Within rev-vdW-DF2, the band of the symmetric Mo-Cl stretch of Cl bonded to Mo (one mode per cell) at the reacting site before the step O-MoCl4* + SiH4 → O-MoHCl3* + SiH3Cl (earlier: MoCl5 binds at O-H and loses Cl as HCl) on α-cristobalite SiO$_2$(101) surface with 4.9 single silanol groups per nm² (in-plane cell area of 1.6 nm²) (remark: such values missed their lab check in r2SCAN+rVV10) is found to have a harmonic wavenumber of 391 cm-1.

Within rev-vdW-DF2, the band of the C-H stretch of CH3 bonded to C (mixed with the C-H stretch of CH2 bonded to C and Ga; one mode per cell) at the reacting site after the step O-H* + GaEt3 → O-GaEt2* + C2H6 on OH-covered monoclinic HfO$_2$($\bar{1}$11) (2.3 terminal OH nm⁻², 2.3 bridging OH nm⁻²) (in-plane cell area of 1.3 nm²) (remark: such values missed their lab check in r2SCAN+rVV10; the product may have lower forms) is found to have a harmonic wavenumber of 2958 cm-1.

Within GGA-PBEsol, the band of the rock of CH2 bonded to C and three Ru (2 modes per cell) at the reacting site after the step ZnEt* → Zn* + Et* (earlier: ZnEt2 dissociates at its bond to Et) on pristine Ru(0001) slab (in-plane cell area of 1.0 nm²) (remark: such values missed their lab check in r2SCAN+rVV10; the product may have lower forms) is found to have a harmonic wavenumber (intensity-weighted mean) of 586 cm-1.